Calculated properties

* Ca2TiO4 (Pba2): r2SCAN computed electronic band gap 4.31 eV
* monoclinic scandium gallium telluride (Sc<sub>4</sub>GaTe<sub>3</sub>) (P2/c, monoclinic): r2SCAN computed electronic band gap 0.00 eV